{"compound": "amorphous InGaZnO4 (cooled at 3 K/ps)", "system": "O atom (bonded to 1 Ga and 3 Zn; 3.45 Å from the defect) at an O vacancy holding two H (charge +2; as one H on metal and a hydroxyl; the missing O was bonded to 2 In and 1 Zn; nearest metals In at 2.1 Å, Zn at 2.1 Å, In at 2.2 Å, Ga at 2.9 Å and Zn at 3.4 Å)", "method": "HSE06 on r2SCAN geometries", "remark": "such values missed their lab check; a learned potential made the glass", "quadrupole coupling C_Q of ¹⁷O [MHz]": 3.70}